Computed values

crystal	space group	system	theory	remark	⁷³Ge Fermi contact hyperfine interaction [MHz]	uniaxial part (A∥ − A_iso)/2 of the Ge-73 hyperfine tensor [MHz]
diamond-cubic germanium	Fd-3m	interstitial vanadium, at the measured lattice, charge +2, spin 3/2, about Td symmetry, nucleus: Ge with 4 Ge at 2.45 to 2.52 Å and 1 V at 2.86 Å, 2.86 Å from the atom with the most spin, mean of 6 alike	PBEsol on HSE06 geometries	the isotropic part lacks core polarization	-0.02	-1.23